Calculated properties

Compound  Space group  System  Method  Remark  Result
m-hafnium dioxide  -  B$_\text{i}$, μ$_{tot}$(q = 0) = 1 μB, μ$_{tot}$(q = -1) = 0 μB  DFT-r2SCAN  one charge is never the lowest (negative U); one vibration describes it poorly; such values missed their lab check  Huang–Rhys factor S for relaxation in charge state 0 from the geometry of charge state -1 25; accepting-mode phonon energy ħΩ for charge state 0, along the 0/-1 configuration coordinate 51 meV; Huang–Rhys factor S for relaxation in charge state -1 from the geometry of charge state 0 31; accepting-mode phonon energy ħΩ for charge state -1, along the 0/-1 configuration coordinate 28 meV
alpha-quartz silicon dioxide  No. 154  Fe$_\text{i}$, μ$_{tot}$(q = +2) = 4 μB, μ$_{tot}$(q = +1) = 3 μB  DFT-HSE06  one vibration describes it poorly; such values missed their lab check  Huang–Rhys factor S for relaxation in charge state +2 from the geometry of charge state +1 48; accepting-mode phonon energy ħΩ for charge state +2, along the +2/+1 configuration coordinate 15 meV; Huang–Rhys factor S for relaxation in charge state +1 from the geometry of charge state +2 65; accepting-mode phonon energy ħΩ for charge state +1, along the +2/+1 configuration coordinate 14 meV; emission linewidth at 0 K for electron capture by the +2 charge state 0.52 eV